Calculated properties

tetragonal Fe2CoAlC in P4/mmm, no. 123
functional: DFT (r2SCAN)
ΔEf: -0.03 eV atom⁻¹

trigonal NaAcFeH6 in P3m1, no. 156
functional: DFT (r2SCAN)
ΔEf: -0.40 eV atom⁻¹

orthorhombic Ti5Rh4Au in Pmmm, no. 47
functional: DFT (r2SCAN)
ΔEf: -0.72 eV atom⁻¹

monoclinic Pd4Pt5Zn2 in C2/m, no. 12
functional: DFT (r2SCAN)
ΔEf: -0.25 eV atom⁻¹

La4GeSbS2 in P2/m
functional: r2SCAN+rVV10
ΔEf: -1.84 eV atom⁻¹

tetragonal HoCoGa5 in P4/mmm, no. 123
functional: DFT (r2SCAN)
ΔEf: -0.46 eV atom⁻¹

Rb2NpO4 in I4/mmm
functional: r2SCAN+U
ΔEf: -2.65 eV atom⁻¹

rhombohedral CsK2In3F12 in R-3m, no. 166
functional: DFT (r2SCAN)
ΔEf: -2.89 eV atom⁻¹

orthorhombic Pt3Ge2 in Cmcm, no. 63
functional: DFT (r2SCAN)
ΔEf: -0.43 eV atom⁻¹

monoclinic C5H5ClNO4Re in P21/c, no. 14
functional: r2SCAN+rVV10
ΔEf: -0.58 eV atom⁻¹

trigonal Tm2H2BrCl3 in P3m1, no. 156
functional: r2SCAN+rVV10
ΔEf: -2.02 eV atom⁻¹

monoclinic Cs2MgHf2Te6 in C2/m, no. 12
functional: r2SCAN+rVV10
ΔEf: -1.11 eV atom⁻¹

orthorhombic Sr4PtAg3 in Pmm2, no. 25
functional: DFT (r2SCAN)
ΔEf: -0.45 eV atom⁻¹

TbInSnCl6 in P312
functional: r2SCAN+rVV10
ΔEf: -1.79 eV atom⁻¹

tetragonal Ce2AgO2Se2 in P-4m2, no. 115
functional: DFT (r2SCAN)
ΔEf: -2.50 eV atom⁻¹

hexagonal Ca4Rh2CuZn in P-6m2, no. 187
functional: r2SCAN+rVV10
ΔEf: -0.27 eV atom⁻¹